Relaxed structures from a DFT study of N on O's site in Al2O3 (C2/m); at a 3-fold site of O

They can include metastable forms, forms that only their symmetry keeps from distorting, and reference structures, such as a clean host or a free molecule. Many lattices were held, and may come from another functional. Learned potentials proposed many of the starting structures, and made any amorphous part.

A supercell with the defect (40 Al, 1 N and 59 O atoms, charge +2, net moment 1 μB), relaxed in r2SCAN:
100
Lattice="4.5511 -7.275 5.4425 -4.5511 -7.275 -5.4425 2.7066 0 -10.9108" pbc="T T T"
Al -1.164 -7.245 -14.749
O -0.757 -7.24 -13.039
Al -1.078 -8.663 -11.883
Al -1.092 -5.814 -11.888
O 0.756 -8.703 -11.251
O 0.756 -5.812 -11.256
O 0.733 -2.906 -11.255
O 0.723 -11.61 -11.153
O -1.256 -7.248 -10.532
Al 0.594 -7.25 -9.91
Al 0.572 -4.355 -9.899
Al 0.6 -10.154 -9.845
O 2.434 -13.066 -9.585
O 2.449 -10.168 -9.562
O 2.419 -4.311 -9.598
O 2.443 -1.425 -9.586
O 2.469 -7.235 -9.532
Al 3.356 -5.758 -9.541
Al 3.397 -11.624 -9.278
Al 3.405 -8.712 -9.278
Al -2.569 -7.269 -9.3
Al 3.381 -2.869 -9.273
O 0.298 -8.691 -8.768
O 0.287 -5.808 -8.768
O 0.247 -11.629 -8.722
O 0.29 -2.915 -8.75
O 4.355 -5.33 -8.041
O 3.786 -11.641 -7.573
O -2.137 -7.271 -7.604
O 3.812 -2.828 -7.565
O 3.764 -8.722 -7.549
Al 0.74 -8.693 -7.093
Al 0.711 -5.799 -7.075
Al 0.72 -2.915 -7.055
Al 0.676 -11.637 -7.023
O 1.609 -13.094 -6.754
O 1.707 -7.231 -6.812
O 1.721 -4.374 -6.832
O 1.637 -1.447 -6.779
O 1.614 -10.173 -6.742
Al -2.463 -8.704 -6.482
Al -2.417 -5.831 -6.454
Al 3.465 -10.224 -6.441
Al 3.497 -4.21 -6.374
Al 3.439 -7.442 -6.261
O -0.587 -8.681 -5.88
O 5.264 -7.255 -5.865
O -0.58 -5.818 -5.832
O -0.588 -2.939 -5.822
O -0.618 -11.633 -5.729
O 3.317 -5.825 -5.207
O 3.286 -11.645 -5.079
O -2.578 -7.282 -5.095
O 3.313 -2.872 -5.058
O 3.289 -8.786 -5.027
Al -0.738 -10.034 -4.648
Al -0.761 -7.243 -4.468
Al -0.754 -4.372 -4.464
Al 5.168 -8.756 -4.426
Al 5.146 -5.802 -4.421
O 1.091 -7.292 -4.172
O 1.098 -4.368 -4.164
O 0.988 -13.089 -4.087
O 0.995 -10.235 -4.099
O 1.066 -1.462 -4.134
Al 2.027 -5.827 -3.897
Al 1.992 -11.666 -3.837
Al 1.961 -8.773 -3.815
Al 2.008 -2.904 -3.826
O -1.059 -8.746 -3.36
O 4.824 -7.272 -3.346
O -1.077 -5.822 -3.338
O -1.084 -2.945 -3.315
O 2.457 -5.834 -2.2
O 2.417 -11.653 -2.142
O 2.409 -8.77 -2.141
O 2.426 -2.912 -2.121
Al -0.699 -8.751 -1.631
Al 5.24 -7.279 -1.637
Al -0.691 -5.838 -1.633
Al -0.683 -2.938 -1.604
Al -0.645 -11.692 -1.37
O 0.246 -10.216 -1.359
O 0.253 -7.296 -1.35
O 0.287 -13.15 -1.295
O 0.268 -4.393 -1.327
O 0.262 -1.485 -1.316
Al 2.103 -7.306 -1.067
Al 2.11 -4.389 -1.054
Al 2.113 -10.209 -0.997
O 3.938 -7.307 -0.403
O 1.959 -5.862 0.222
O 1.953 -11.65 0.349
O 1.951 -8.76 0.344
O 1.988 -2.938 0.403
Al 3.741 -5.95 0.924
Al 3.783 -8.79 0.972
O 3.444 -7.366 2.106
N 2.928 -4.892 2.511
Al 3.875 -7.315 3.812

A supercell with the defect (40 Al, 1 N and 59 O atoms, charge +2, net moment 1 μB), relaxed in HSE06:
100
Lattice="4.5511 -7.275 5.4425 -4.5511 -7.275 -5.4425 2.7066 0 -10.9108" pbc="T T T"
Al -1.165 -7.245 -14.749
O -0.761 -7.238 -13.039
Al -1.079 -8.659 -11.883
Al -1.092 -5.813 -11.888
O 0.756 -8.702 -11.253
O 0.757 -5.813 -11.258
O 0.733 -2.906 -11.257
O 0.72 -11.611 -11.155
O -1.256 -7.247 -10.53
Al 0.597 -7.249 -9.911
Al 0.573 -4.354 -9.898
Al 0.603 -10.153 -9.843
O 2.435 -13.065 -9.585
O 2.451 -10.166 -9.562
Al 3.355 -5.755 -9.551
O 2.419 -4.31 -9.599
O 2.445 -1.425 -9.586
O 2.473 -7.232 -9.532
Al 3.395 -11.623 -9.277
Al 3.404 -8.71 -9.277
Al -2.571 -7.271 -9.3
Al 3.381 -2.869 -9.271
O 0.305 -8.689 -8.769
O 0.291 -5.807 -8.768
O 0.251 -11.628 -8.723
O 0.295 -2.915 -8.749
O 4.369 -5.318 -8.06
O 3.783 -11.641 -7.573
O -2.141 -7.273 -7.603
O 3.806 -2.827 -7.561
O 3.758 -8.722 -7.546
Al 0.744 -8.693 -7.093
Al 0.712 -5.799 -7.074
Al 0.722 -2.913 -7.054
Al 0.678 -11.636 -7.023
O 1.609 -13.092 -6.754
O 1.707 -7.23 -6.81
O 1.72 -4.374 -6.83
O 1.636 -1.445 -6.778
O 1.614 -10.173 -6.742
Al -2.466 -8.704 -6.482
Al -2.418 -5.832 -6.455
Al 3.465 -10.225 -6.442
Al 3.492 -4.202 -6.366
Al 3.437 -7.445 -6.255
O -0.587 -8.682 -5.884
O 5.262 -7.255 -5.868
O -0.581 -5.818 -5.834
O -0.589 -2.939 -5.824
O -0.617 -11.631 -5.733
O 3.315 -5.825 -5.206
O 3.287 -11.645 -5.077
O -2.577 -7.283 -5.093
O 3.313 -2.871 -5.052
O 3.288 -8.786 -5.022
Al -0.737 -10.032 -4.652
Al -0.761 -7.243 -4.467
Al -0.755 -4.372 -4.464
Al 5.17 -8.757 -4.425
Al 5.147 -5.801 -4.42
O 1.091 -7.293 -4.172
O 1.098 -4.369 -4.165
O 0.99 -13.09 -4.088
O 0.996 -10.236 -4.1
O 1.067 -1.463 -4.135
Al 2.024 -5.828 -3.897
Al 1.991 -11.667 -3.837
Al 1.957 -8.774 -3.813
Al 2.004 -2.905 -3.824
O -1.054 -8.747 -3.361
O 4.829 -7.271 -3.347
O -1.074 -5.823 -3.339
O -1.08 -2.948 -3.315
O 2.454 -5.835 -2.201
O 2.412 -11.654 -2.141
O 2.402 -8.771 -2.14
O 2.421 -2.912 -2.12
Al -0.697 -8.753 -1.632
Al 5.242 -7.277 -1.637
Al -0.69 -5.839 -1.634
Al -0.681 -2.939 -1.603
Al -0.646 -11.696 -1.372
O 0.242 -10.22 -1.359
O 0.287 -13.152 -1.293
O 0.252 -7.297 -1.35
O 0.268 -4.395 -1.325
O 0.26 -1.486 -1.315
Al 2.103 -7.306 -1.068
Al 2.111 -4.39 -1.057
Al 2.11 -10.211 -0.996
O 3.937 -7.306 -0.406
O 1.962 -5.861 0.219
O 1.951 -8.761 0.347
O 1.953 -11.649 0.352
O 1.989 -2.936 0.405
Al 3.743 -5.952 0.925
Al 3.783 -8.793 0.973
O 3.448 -7.37 2.105
N 2.924 -4.901 2.513
Al 3.875 -7.315 3.81

A supercell with the defect (40 Al, 1 N and 59 O atoms, charge +2, net moment 1 μB), relaxed in PBEsol:
100
Lattice="4.5511 -7.275 5.4425 -4.5511 -7.275 -5.4425 2.7066 0 -10.9108" pbc="T T T"
Al -1.157 -7.243 -14.746
O -0.735 -7.239 -13.035
Al -1.078 -8.662 -11.88
Al -1.091 -5.813 -11.888
O 0.726 -11.61 -11.156
O 0.757 -8.704 -11.24
O 0.758 -5.811 -11.246
O 0.734 -2.902 -11.249
O -1.258 -7.246 -10.537
Al 0.589 -7.251 -9.907
Al 0.566 -4.352 -9.899
Al 0.599 -10.152 -9.846
O 2.432 -13.065 -9.582
O 2.446 -10.166 -9.559
Al 3.343 -5.758 -9.554
O 2.409 -4.305 -9.593
O 2.438 -1.42 -9.585
O 2.459 -7.239 -9.524
Al 3.404 -11.622 -9.277
Al 3.412 -8.712 -9.278
Al -2.564 -7.272 -9.297
Al 3.382 -2.866 -9.271
O 0.274 -8.692 -8.768
O 0.265 -5.806 -8.77
O 0.269 -2.913 -8.752
O 0.226 -11.628 -8.729
O 4.365 -5.308 -8.056
O 3.808 -11.64 -7.571
O -2.114 -7.275 -7.6
O 3.831 -2.825 -7.563
O 3.78 -8.72 -7.547
Al 0.733 -8.694 -7.091
Al 0.704 -5.797 -7.076
Al 0.717 -2.913 -7.057
Al 0.668 -11.637 -7.026
O 1.612 -13.092 -6.759
O 1.706 -7.23 -6.816
O 1.724 -4.373 -6.839
O 1.641 -1.444 -6.783
O 1.616 -10.174 -6.744
Al -2.459 -8.708 -6.477
Al -2.409 -5.834 -6.453
Al 3.465 -10.221 -6.442
Al 3.499 -4.211 -6.378
Al 3.437 -7.436 -6.267
O -0.587 -8.685 -5.866
O 5.265 -7.247 -5.861
O -0.578 -5.819 -5.822
O -0.585 -2.941 -5.816
O -0.618 -11.638 -5.72
O 3.315 -5.82 -5.221
O 3.285 -11.645 -5.088
O -2.578 -7.286 -5.1
O 3.311 -2.867 -5.066
O 3.286 -8.789 -5.035
Al -0.745 -10.05 -4.631
Al -0.761 -7.25 -4.466
Al -0.755 -4.374 -4.463
Al 5.163 -8.754 -4.429
Al 5.146 -5.801 -4.426
O 1.089 -7.293 -4.169
O 1.096 -4.37 -4.161
O 0.986 -13.092 -4.08
O 0.993 -10.241 -4.091
O 1.062 -1.464 -4.129
Al 2.035 -5.829 -3.896
Al 2 -11.671 -3.834
Al 1.963 -8.777 -3.813
Al 2.013 -2.906 -3.823
O -1.078 -8.75 -3.357
O 4.802 -7.27 -3.352
O -1.097 -5.824 -3.341
O -1.104 -2.945 -3.319
O 2.478 -5.835 -2.196
O 2.44 -11.655 -2.139
O 2.434 -8.771 -2.14
O 2.447 -2.914 -2.117
Al -0.704 -8.752 -1.628
Al 5.233 -7.277 -1.64
Al -0.698 -5.84 -1.635
Al -0.689 -2.939 -1.607
Al -0.637 -11.691 -1.379
O 0.258 -10.212 -1.361
O 0.257 -7.296 -1.351
O 0.299 -13.154 -1.295
O 0.27 -4.395 -1.328
O 0.266 -1.488 -1.318
Al 2.107 -7.308 -1.068
Al 2.112 -4.39 -1.053
Al 2.119 -10.21 -0.998
O 3.939 -7.309 -0.393
O 1.958 -5.862 0.218
O 1.953 -11.651 0.341
O 1.95 -8.758 0.334
O 1.981 -2.943 0.394
Al 3.739 -5.943 0.933
Al 3.782 -8.789 0.968
O 3.42 -7.368 2.107
N 2.932 -4.891 2.505
Al 3.875 -7.314 3.81

A supercell with the defect (40 Al, 1 N and 59 O atoms, charge +2, net moment 1 μB), relaxed in RPBE:
100
Lattice="4.5511 -7.275 5.4425 -4.5511 -7.275 -5.4425 2.7066 0 -10.9108" pbc="T T T"
Al -1.156 -7.243 -14.745
O -0.719 -7.239 -13.039
Al -1.073 -8.662 -11.884
Al -1.086 -5.812 -11.893
O 0.731 -11.608 -11.152
O 0.763 -8.704 -11.237
O 0.764 -5.811 -11.244
O 0.739 -2.901 -11.248
O -1.263 -7.245 -10.539
Al 0.586 -7.25 -9.902
Al 0.562 -4.352 -9.894
Al 0.595 -10.151 -9.839
O 2.431 -13.065 -9.576
O 2.445 -10.165 -9.554
O 2.409 -4.306 -9.587
O 2.436 -1.419 -9.581
O 2.458 -7.239 -9.518
Al 3.344 -5.759 -9.544
Al 3.404 -11.621 -9.277
Al 3.414 -8.711 -9.279
Al -2.565 -7.272 -9.298
Al 3.383 -2.865 -9.27
O 0.259 -8.691 -8.762
O 0.251 -5.806 -8.764
O 0.212 -11.628 -8.723
O 0.255 -2.912 -8.747
O 4.359 -5.333 -8.035
O 3.823 -11.639 -7.576
O 3.798 -8.716 -7.554
O -2.1 -7.275 -7.606
O 3.846 -2.825 -7.568
Al 0.735 -8.692 -7.091
Al 0.705 -5.796 -7.076
Al 0.717 -2.913 -7.057
Al 0.667 -11.636 -7.025
O 1.615 -13.091 -6.764
O 1.619 -10.174 -6.75
O 1.712 -7.228 -6.823
O 1.726 -4.372 -6.842
O 1.644 -1.444 -6.789
Al -2.454 -8.708 -6.483
Al -2.406 -5.834 -6.459
Al 3.47 -10.219 -6.448
Al 3.502 -4.211 -6.38
Al 3.444 -7.433 -6.274
O -0.581 -8.685 -5.866
O 5.271 -7.245 -5.86
O -0.573 -5.82 -5.822
O -0.581 -2.941 -5.815
O -0.613 -11.64 -5.717
O 3.312 -5.819 -5.221
O 3.281 -11.644 -5.089
O -2.583 -7.287 -5.103
O 3.306 -2.867 -5.067
O 3.282 -8.786 -5.038
Al -0.748 -10.05 -4.628
Al -0.766 -7.25 -4.461
Al -0.76 -4.375 -4.46
Al 5.159 -8.753 -4.425
Al 5.143 -5.8 -4.421
O 1.086 -7.293 -4.164
O 1.093 -4.371 -4.155
O 0.984 -13.092 -4.077
O 0.989 -10.241 -4.086
O 1.06 -1.465 -4.125
Al 2.036 -5.829 -3.895
Al 1.999 -11.671 -3.835
Al 1.963 -8.777 -3.815
Al 2.013 -2.907 -3.822
O -1.095 -8.753 -3.353
O 4.788 -7.269 -3.347
O -1.113 -5.825 -3.336
O -1.121 -2.946 -3.315
O 2.492 -5.835 -2.2
O 2.454 -11.655 -2.146
O 2.449 -8.771 -2.147
O 2.462 -2.914 -2.121
Al -0.706 -8.753 -1.629
Al 5.234 -7.276 -1.641
Al -0.698 -5.84 -1.635
Al -0.69 -2.939 -1.608
Al -0.638 -11.69 -1.379
O 0.258 -10.213 -1.37
O 0.258 -7.298 -1.358
O 0.299 -13.153 -1.304
O 0.272 -4.394 -1.335
O 0.269 -1.488 -1.323
Al 2.109 -7.309 -1.073
Al 2.114 -4.391 -1.057
Al 2.122 -10.211 -1.005
O 3.944 -7.309 -0.394
O 1.951 -5.864 0.219
O 1.947 -11.652 0.338
O 1.944 -8.758 0.33
O 1.978 -2.946 0.394
Al 3.736 -5.945 0.933
Al 3.778 -8.79 0.971
O 3.407 -7.369 2.11
N 2.928 -4.881 2.503
Al 3.874 -7.316 3.809
